{"formula": "LaYSc2O6", "sg": "R32", "case": "at 4 GPa", "xc": "PBE", "volume per atom [Å³/atom]": 12.8}